Computed values

crystal  case  theory  remark  result
O_i in a-In-Zn-O (In:Zn = 2:1)  -  DFT-HSE06  a learned potential made the glass; not checked against measurements; it may sooner change its charge at most sites; a lower hop is often missed  standard deviation over sites of the lowest single-hop barrier (charge -2, the spare oxide ion moves on) 0.34 eV; standard deviation over sites of the lowest single-hop barrier (charge 0, the O-O bond passes to another pair of O) 0.30 eV
amorphous InGaZnO_x (In/Ga/Zn molar ratio 2/3/1)  Ga atom (bonded to 5 O; 3.56 Å from the defect) at an O vacancy (charge +2; the missing O was bonded to 1 In, 2 Ga and 1 Zn; nearest metals Zn at 2.2 Å, Ga at 2.3 Å, Ga at 2.3 Å, In at 2.5 Å and Ga at 3.3 Å)  LAK on r2SCAN geometries  such values missed their lab check; a learned potential made the glass; includes a lasting rearrangement of the glass  quadrupole interaction constant C_Q of the ⁷¹Ga nucleus -8.0 MHz
O-covered Ru(0001) (4.0 O atoms per nm² on the terrace)  etch step *RuO3 + *O → RuO4(g) (the Ru is an adatom, and takes O from the terrace), 1.01 nm² cell  RPBE//r2SCAN+rVV10  not checked against measurements  reaction energy to the adsorbed product in its most stable configuration found 0.59 eV
interstitial B near the interface of amorphous SiO2 on amorphous InGaZnO4  0.6 Å into the amorphous SiO2 from interface 2, bonded to 3 O at charge +3, bonded to 3 O at charge +1, Fermi level at the VBM of amorphous InGaZnO4, against α-rhombohedral B  DFT-r2SCAN  one site in one model; includes a wider rearrangement of the stack; the defect moves or rebonds away from this site; not converged with the cell's size; an unsure charge correction; not checked against measurements  E_form(q = +3) -6.65 eV
C-type Y2O3  Ca(Y)–Zr(Y), charge -1, spin 1/2, on the Y site with 6 O at a mean 2.28 Å and the Y site with 6 O at a mean 2.28 Å, about C1 symmetry, nucleus: Ca with 6 O at 2.35 to 2.44 Å, part of the defect, 3.57 Å from the atom with the most spin  PBEsol on HSE06 geometries  -  calcium-43 NQCC -3.92 MHz; local spin population from Voronoi analysis 0.001 electrons
cation-deficient wurtzite ZnO with 2.08% of cation sites vacant to compensate Zr on 2.08% of cation sites  stress-free, one quasi-random Zn46ZrO48 cell, single domain  DFT-HSE06  not checked against measurements  C11 201 GPa; C12 115 GPa; C13 96 GPa; C33 193 GPa; C44 43 GPa
gaseous PtF(acac)  name: (acetylacetonato)fluoroplatinum  ωB97M-V//ωB97X-D3(BJ)  -  Pt(5d) character of the hole left by vertical ionisation 60 %; F(2p) character of the hole left by vertical ionisation 16 %; O(2p) character of the hole left by vertical ionisation 13 %; C(2p) character of the hole left by vertical ionisation 10 %; r_rms of the orbital vacated on vertical ionisation 1.7 Å
Al(C2H5)2(EtCp) adsorbed on Al/Ru-terminated RuAl(110)  -  r2SCAN+rVV10//rev-vdW-DF2  the same calculation in rev-vdW-DF2 missed its lab check; an adsorbate's ring lies on the surface, and has nearly left its metal; the slab's lower magnetic state isn't used  adsorption energy (negative values indicate binding) -3.72 eV; formation energy, ΔE_form, using solid Al, CH4 gas and H2 gas as references 7.22 eV